At the DFT (r2SCAN) level, La2Ir3Ga in R-3m, rhombohedral shows an average Bader volume of La of 19.1 Å^3, an average Bader volume of Ir of 21.1 Å^3 and an average Bader volume of Ga of 13.3 Å^3.